Computed values

Nd2Zn15Ge2 [R-3m], (12-32) surface by r²SCAN → specific surface energy 1.03 J/m²